Formula, Space group, Case, Functional, Remark, Result
ordered Si0.5Sn0.5, P6_3mc, -, GGA-PBE, -, calculated E_g^dir 0.196 eV
VZn2Ge, P4/mmm, -, SevenNet-0 (machine-learned potential), doubtful: it relaxed to a cell whose proportions differ from the given one's by over 8%, E_f -0.09 eV atom⁻¹
ordered BeI1.25Br0.75, P1, biaxially strained by -1% in the (001) plane, PET-MAD-S 1.6+D3(BJ) (machine-learned potential), -, strain energy per atom 0.396 meV atom⁻¹; average in-plane stress (σ_xx + σ_yy)/2 (tensile > 0) -0.200 GPa
InGa2P3, P6_3mc, -, LDA, -, V/N 21.4 Å3/atom
ordered Mg0.2Zn0.8O, Cm, biaxially strained by +1% in the (100) plane, GGA-PBE, -, V/N 12.5 Å3/atom
Ga3As2Sb, I-4m2, -, PBE0, -, calculated band-gap energy 1.48 eV
Al8P4Sb3As, R3m, biaxially strained by -1.5% in the (0001) plane, GGA-PBEsol, -, lattice parameter a 8.010 angstrom; c-axis length 20.17 angstrom; mass density 3.467 g cm⁻³; average distance from each atom to its closest neighbor 2.422 angstrom; shortest bond length from Al to its first coordination sphere 2.348 angstrom; longest Al bond length in the first coordination shell 2.626 angstrom
RuFe2Pd, P4/mmm, biaxially strained by -2.4% in the (001) plane, GGA-PBE, doubtful, DOS within ~0.4 eV of E_F 1.253 states/eV per atom; highest spin moment of any atom 2.958 μ_B; strain energy per atom 7.884 meV atom⁻¹; average in-plane stress (σ_xx + σ_yy)/2 (tensile > 0) -3.108 GPa